First-principles data

Task: estimate the HSE result for P on O's site in amorphous Al2O3 (mean over sites) (remark: this method failed its lab check; a learned potential made the glass).
Answer: (0/1+) charge transition level above the VBM 2.89 eV, (0/1+) charge transition level below the CBM 2.57 eV, (1-/0) charge transition level above the VBM 3.16 eV, (1-/0) charge transition level below the CBM 2.31 eV, (1-/1+) charge transition level above the VBM 3.03 eV and (1-/1+) charge transition level below the CBM 2.44 eV

Task: estimate the HSE result for the point defect Tl_Ti in a-Ti–O (33.3 at.% Ti and 66.7 at.% O) (mean over sites) (remark: this method failed its lab check; a learned potential made the glass).
Answer: (3-/1-) charge transition level above the VBM 2.87 eV and (3-/1-) charge transition level below the CBM 1.37 eV

Task: estimate the r²SCAN result for the point defect Ag_i in a-La–O (40 at.% La and 60 at.% O) (mean over sites) (remark: the same calculation in HSE06 failed its lab check; a learned potential made the glass).
Answer: (2+/3+) charge transition level above the VBM 0.58 eV, (1+/2+) charge transition level above the VBM 0.29 eV, (0/1+) charge transition level above the VBM 2.50 eV, (1-/0) charge transition level above the VBM 2.05 eV, (1+/3+) charge transition level above the VBM 0.43 eV and (1-/1+) charge transition level above the VBM 2.28 eV

Q: What does r²SCAN give for the point defect Co_Al in a-Al–Hf–O (25 at.% Al, 12.5 at.% Hf and 62.5 at.% O) (mean over sites) (remark: the same calculation in HSE06 failed its lab check; a learned potential made the glass)?
A: The (0/1+) charge transition level above the VBM is 0.39 eV, the (1-/0) charge transition level above the VBM is 1.99 eV and the (2-/1-) charge transition level above the VBM is 4.15 eV.

Q: What does r²SCAN give for the point defect Va_O in a-Ta–O (28.6 at.% Ta and 71.4 at.% O) (mean over sites) (remark: the same calculation in HSE06 failed its lab check; a learned potential made the glass)?
A: The (2-/0) charge transition level above the VBM is 3.82 eV.

Q: What does HSE give for a vanadium substitutional on Si in a-Si–N–O (40 at.% Si, 40 at.% N and 20 at.% O) (mean over sites) (remark: this method failed its lab check in oxides; a learned potential made the glass)?
A: The (0/1+) charge transition level above the VBM is 0.72 eV, the (0/1+) charge transition level below the CBM is 3.96 eV, the (1-/0) charge transition level above the VBM is 2.23 eV, the (1-/0) charge transition level below the CBM is 2.45 eV, the (2-/1-) charge transition level above the VBM is 4.18 eV and the (2-/1-) charge transition level below the CBM is 0.51 eV.

Task: estimate the r²SCAN result for the point defect F_i in a-In–O (40 at.% In and 60 at.% O) (mean over sites) (remark: the same calculation in HSE06 failed its lab check; a learned potential made the glass).
Answer: (1-/0) charge transition level above the VBM 0.36 eV

Q: What does HSE give for the point defect Ge_Si in a-Hf–Si–O (16.7 at.% Hf, 16.7 at.% Si and 66.7 at.% O) (mean over sites) (remark: this method failed its lab check; a learned potential made the glass; the carrier often lies away from the defect)?
A: The (0/1+) charge transition level above the VBM is 0.69 eV and the (0/1+) charge transition level below the CBM is 5.25 eV.